{"compound": "Pd7BiAs2", "space_group": "Fmmm", "system": "V_Pd× center (12-fold site), 30-atom cell, from the pure elements", "method": "PBEsol", "E_f [eV]": 0.89}
{"compound": "Hf3NbV8", "space_group": "Cm", "system": "neutral Hf vacancy (next to 3 Hf, 1 Nb and 12 V), 36-atom cell, from the pure elements", "method": "PBEsol", "remark": "doubtful: it relaxed to a cell whose proportions differ from the given one's by over 8%", "E_f [eV]": 4.11}
{"compound": "Ti3Cu4Ge2", "space_group": "P31m", "system": "Ge_Cu× center (12-fold site), 27-atom cell, from the pure elements", "method": "LDA", "remark": "doubtful: it includes the strain energy of another functional's geometry", "E_f [eV]": 0.10}
{"compound": "MgPt6Al", "space_group": "P4/mmm", "system": "neutral Pt vacancy (next to 4 Al and 8 Pt), 32-atom cell, from the pure elements", "method": "PBEsol", "E_f [eV]": 1.66}
{"compound": "GaAl5Sb6", "space_group": "R3", "system": "neutral Sb-on-Al antisite (site 2 of 3), 48-atom cell, from the pure elements", "method": "PBEsol", "E_f [eV]": 1.58}
{"compound": "RhPt2Zn", "space_group": "I4/mmm", "system": "Pt_Zn× center, 32-atom cell, from the pure elements", "method": "MACE-MPA-0 (machine-learned potential)", "E_f [eV]": 0.83}
{"compound": "Fe4CoGe2", "space_group": "R-3m", "system": "V_Ge× center, 28-atom cell, from the pure elements", "method": "r2SCAN+rVV10", "remark": "doubtful: it includes the strain energy of another functional's geometry", "E_f [eV]": 1.86}
{"compound": "nickel monoselenide", "space_group": "P-3m1", "system": "V_Se× center, 36-atom cell, Ni-rich", "method": "PET-OMat-S (machine-learned potential)", "remark": "doubtful: it includes the strain energy of another functional's geometry", "E_f [eV]": 1.89}
{"compound": "SnPt3Se8", "space_group": "C2/m", "system": "neutral F interstitial, 24-atom cell, from the pure elements", "method": "rVV10", "remark": "doubtful: it relaxed to a cell whose proportions differ from the given one's by over 8%", "E_f [eV]": -1.32}
{"compound": "Y3Sn7", "space_group": "Cmmm", "system": "neutral Sn vacancy (site 3 of 4), 30-atom cell, Y-rich", "method": "PBEsol", "E_f [eV]": 0.18}
{"compound": "Mo2Se3Te", "space_group": "R3m", "system": "Mo_Te× center, 24-atom cell, from the pure elements", "method": "HSE06", "remark": "doubtful: it includes the strain energy of another functional's geometry", "E_f [eV]": 4.07}
{"compound": "In5AlAs4Sb2", "space_group": "P1", "system": "V_As× center (site 1 of 4), 24-atom cell, from the pure elements", "method": "PBEsol", "E_f [eV]": 1.99}
{"compound": "In6GaAlN8", "space_group": "Pm", "system": "V_N× center (site 7 of 8), 32-atom cell, from the pure elements", "method": "PBEsol", "E_f [eV]": 2.85}
{"compound": "HfTiNi2Ge4", "space_group": "P4mm", "system": "neutral Ti interstitial, 32-atom cell, from the pure elements", "method": "PBEsol", "E_f [eV]": 1.42}
{"compound": "Ra2ZrSnO6", "space_group": "Fm-3m", "system": "V_Zr× center, 40-atom cell, from the pure elements", "method": "rev-vdW-DF2", "remark": "doubtful: it includes the strain energy of another functional's geometry", "E_f [eV]": 16.28}
{"compound": "HfNbSn2S8", "system": "V_S× center (site 5 of 8) in a sheet, 36-atom cell, from the pure elements", "method": "PET-OMat-S (machine-learned potential)", "E_f [eV]": 1.80}
{"compound": "lead(II) squarate", "space_group": "I4_1/amd", "system": "O_i× center, 36-atom cell, from the pure elements", "method": "HSE06", "E_f [eV]": 2.86}
{"compound": "C15 PuAl2", "system": "V_Al× center, 24-atom cell, Pu-rich", "method": "MACE-MPA-0 (machine-learned potential)", "E_f [eV]": 1.03}
{"compound": "Zn2V3MnO8", "space_group": "C2/m", "system": "Vac_V× center (site 1 of 2), 28-atom cell, from the pure elements", "method": "r2SCAN", "E_f [eV]": 4.73}
{"compound": "ZrTi2N3", "space_group": "P-3m1", "system": "V_Ti× center (site 3 of 3), 48-atom cell, from the pure elements", "method": "r2SCAN+rVV10", "E_f [eV]": 3.75}
{"compound": "KBaSb", "space_group": "P31m", "system": "neutral Ba interstitial, 27-atom cell, from the pure elements", "method": "r2SCAN", "E_f [eV]": 1.74}
{"compound": "LuPdAs", "space_group": "P31m", "system": "neutral Pd-on-Lu antisite, 27-atom cell, from the pure elements", "method": "AM05", "remark": "doubtful: it includes the strain energy of another functional's geometry", "E_f [eV]": 3.01}
{"compound": "Y2TeSe", "space_group": "P4mm", "system": "Se_Te× center, 32-atom cell, from the pure elements", "method": "PBEsol", "E_f [eV]": -0.99}
{"compound": "In4Ga2P3As3", "space_group": "P-4m2", "system": "In_As× center (next to 4 Ga), 24-atom cell, from the pure elements", "method": "MS1", "remark": "doubtful: it includes the strain energy of another functional's geometry", "E_f [eV]": 2.44}
{"compound": "Cu6SnO8", "space_group": "Fm-3m", "system": "O_i× center, 30-atom cell, from the pure elements", "method": "SevenNet-l3i5 (machine-learned potential)", "E_f [eV]": 0.73}
{"compound": "K2LiAlH6", "space_group": "Fm-3m", "system": "neutral Li vacancy, 40-atom cell, from the pure elements", "method": "mBEEF", "E_f [eV]": 2.79}
{"compound": "Ta2V3W", "space_group": "R-3m", "system": "neutral Ta-on-V antisite, 24-atom cell, from the pure elements", "method": "HSE06", "remark": "doubtful: it includes the strain energy of another functional's geometry", "E_f [eV]": 0.54}
{"compound": "GaB4P4Sb", "space_group": "Imm2", "system": "V_B× center (site 3 of 4), 50-atom cell, from the pure elements", "method": "r2SCAN", "E_f [eV]": 3.06}
{"compound": "AuCu7", "space_group": "Fm-3m", "system": "V_Au× center, 32-atom cell, Cu-rich", "method": "optB86b-vdW", "remark": "doubtful: it includes the strain energy of another functional's geometry", "E_f [eV]": 1.22}
{"compound": "WMoSe4", "space_group": "P-6m2", "system": "neutral F interstitial, 24-atom cell, from the pure elements", "method": "r2SCAN", "remark": "doubtful: it includes the strain energy of another functional's geometry", "E_f [eV]": 0.09}
{"compound": "MoSiC2", "space_group": "R3m", "system": "V_C× center (next to 3 Mo and 1 Si), 32-atom cell, from the pure elements", "method": "PET-MAD-S 1.6 (machine-learned potential)", "E_f [eV]": 0.81}
{"compound": "Lu2GeSiO7", "space_group": "Cm", "system": "Cu_i× center, 33-atom cell, from the pure elements", "method": "HSE06", "E_f [eV]": 3.97}